Simulation summary

Compound  Symmetry  Method  Result
Pd<sub>3</sub>Sb<sub>2</sub>Te<sub>2</sub>  No. 166  rev-vdW-DF2  magnetic moment per atom 0.00 μB/atom
vysotskite (palladium monosulfide)  No. 84  r²SCAN  incompressibility 124 GPa
InSiAsSe  No. 160  r2SCAN+rVV10  modulus of rigidity (G) 20 GPa; Young's modulus 50 GPa
W<sub>3</sub>Nb<sub>2</sub>HfMgLi<sub>2</sub>O<sub>18</sub>  No. 143  HSE06  calculated E<sub>g</sub> (with SOC) 4.49 eV; density 6.42 g/cc; energy relative to the most stable decomposition products 48 meV/atom